Within harmonic transition-state theory on rev-vdW-DF2, the surface reaction HCl* + O* → OH* + Cl* on the Rh(100) surface (remark: this method missed its lab check on barriers; no saddle, as the path falls straight to the products; a reactant or product has no intact minimum) is found to have a log10 of the site-normalized backward rate constant in s⁻¹ at unit coverages, 300 °C of -0.9.